DFT results

MgZn2BeO4 (space group Pmn2_1), (1 0 0) facet by r2SCAN meta-GGA → surface energy γ 1.28 J/m2
Fe8Al2Ge (space group C2/m), (10-1) surface by r2SCAN meta-GGA → surface energy γ 2.04 J/m2
SrPd4As2 (space group P4_2/mnm), (2 2 1) facet by r2SCAN meta-GGA → surface energy γ 1.00 J/m2
CsCl-type YAl, (3 1 0) facet by r2SCAN meta-GGA → surface energy γ 1.34 J/m2
sillenite Bi25FeO40 (space group P23), (1 1 1) facet by r²SCAN+U → surface energy γ 0.55 J/m2
Ag5Au5Zn2 (space group C2/m), (001) surface by r2SCAN meta-GGA → surface energy γ 1.02 J/m2
Ag2GaTe3 (space group Cc), (0 0 1) facet by r²SCAN+rVV10 → surface energy γ 0.36 J/m2
MgPdAu4 (space group C2/m), (0 0 1) facet by r2SCAN meta-GGA → surface energy γ 0.99 J/m2
ordered Sn0.5Si0.5Te (space group Pm), (0 0 1) facet by r²SCAN+rVV10 (remark: may be polar) → surface energy γ 0.35 J/m2
Mn2FeSn3 (space group Cmmm), (041) surface by r2SCAN meta-GGA → surface energy γ 1.10 J/m2
Ca6Al7O16F (space group I-42d), (110) surface by r2SCAN meta-GGA → surface energy γ 1.42 J/m2
MgIn5O8 (space group F-43m), (1 1 1) facet by r2SCAN meta-GGA → surface energy γ 0.76 J/m2
Na2CuP (space group Cmcm), (110) surface by r²SCAN+rVV10 → surface energy γ 0.63 J/m2
CaLaGa3S7 (space group P2_1), (1 0 2) facet by r²SCAN+rVV10 → surface energy γ 0.69 J/m2
GaBi2Te (space group P4/mmm), (1 1 1) facet by r²SCAN+rVV10 (remark: perhaps lowered by a distortion) → surface energy γ 0.33 J/m2
Ba4Bi3O10 (space group I4/mmm), (1 0 1) facet by r2SCAN meta-GGA (remark: perhaps lowered by a distortion) → surface energy γ 0.49 J/m2
Sr4Cd3Si5 (space group P6_3/mmc), (10-11) facet by r2SCAN meta-GGA → surface energy γ 0.72 J/m2
Nd2O2(CO3) (space group Cmcm), (1 0 0) facet by r²SCAN+rVV10 → surface energy γ 0.93 J/m2
LuNi5 (space group P6/mmm), (0001) facet by r2SCAN meta-GGA → surface energy γ 2.26 J/m2
HfRh (space group Pm-3m), (2 1 0) facet by r2SCAN meta-GGA → surface energy γ 1.90 J/m2
MnFeGa2 (space group P4/mmm), (1 1 1) facet by r2SCAN meta-GGA → surface energy γ 1.27 J/m2
SrPd3Zn2 (space group P6/mmm), (20-21) facet by r2SCAN meta-GGA → surface energy γ 1.19 J/m2
alpha-CdSO4, (1 0 0) facet by r2SCAN meta-GGA → surface energy γ 0.48 J/m2
Fe2CoB2 (space group P4/mbm), (2 1 1) facet by r2SCAN meta-GGA → surface energy γ 2.67 J/m2